DFT results

PW91 gives TiSn2SiO8 [P3m1] (remark: doubtful: it includes the strain energy of another functional's geometry) a formation energy of -1.88 eV per atom.
PBE+D3(BJ) predicts that AgSb2 [P21/c] has a formation energy of 0.14 eV per atom.
GGA-PBEsol gives CuNaSe [#129] a formation energy of -0.59 eV per atom.
r²SCAN predicts that CPb2SeTe5 [#156] (remark: doubtful: it includes the strain energy of another functional's geometry) has a formation energy of 0.39 eV per atom.